HISS gives the (112̄0) face of hexagonal ZrAuCu intermetallic (space group P6̄m2) (film thickness 8.9 Å) a work function of 4.31 eV.

r2SCAN gives the (110) surface of Hf3Au5 (space group P4/mmm) (4.9 Å film) a work function of 4.32 eV.

r2SCAN+rVV10 predicts that cubic iridium nickel silicide IrNiSi (1 1 0) (space group F4̄3m) (film thickness 11.5 Å) has a work function of 5.09 eV.

r2SCAN gives a (110)-oriented film of MgCu₂In intermetallic (thickness ~11 Å, Ag replacing the outermost Cu atoms) (remark: doubtful) a work function of 4.32 eV.

r2SCAN+rVV10 gives the (1 1 0) face of tetragonal Co₂NiAl₃ intermetallic (space group P4/mmm) (film thickness 8.0 Å) a work function of 4.92 eV.

HSE06 gives the (0001) surface of MnFe3 (space group P63/mmc) (3.9 Å film) (remark: doubtful) a work function of 4.36 eV.

WC predicts that the (1 1 0) face of tetragonal Ti₂TaMn₃ intermetallic (space group P4/mmm) (film thickness 4.2 Å) (remark: doubtful: the cells may be in different spin or electronic states, so their differences needn't come from the stated change) has a work function of 3.73 eV.

r2SCAN gives the (100) surface of ZrPd6Au2 (space group C2/m) (16.8 Å film) a work function of 4.78 eV.

PBEsol gives the (1 0 0) face of tetragonal ZnIn₈ intermetallic (space group I4/mmm) (film thickness 9.9 Å) a work function of 3.88 eV.

r2SCAN+D3(BJ) predicts that the (010) surface of AuZn5 (space group P21/m) (16.0 Å film) has a work function of 4.17 eV.

r2SCAN gives the (1 0 0) face of orthorhombic Y₂Co₂Zn intermetallic (space group Immm) (film thickness 6.1 Å) a work function of 3.52 eV.

PBEsol predicts that the (10-10) surface of Fe7Co2 (space group P-3m1) (6.9 Å film) has a work function of 4.42 eV.

PBEsol gives the (101̄0) face of hexagonal ScTi₂Zn₆ intermetallic (space group P6/mmm) (film thickness 19.1 Å) a work function of 4.61 eV.

PBEsol gives the (1 1 0) face of tetragonal MgTi₂Nb intermetallic (space group P4/mmm) (film thickness 4.7 Å) a work function of 3.99 eV.

PBEsol predicts that the (1 1 0) face of tetragonal Pd₅Ag₄Zn intermetallic (space group P4/mmm) (film thickness 8.0 Å) has a work function of 4.85 eV.

PBEsol gives the (1 1 0) face of orthorhombic AgCuAu₂Sn₂ intermetallic (space group Cmme) (film thickness 10.6 Å) a work function of 4.44 eV.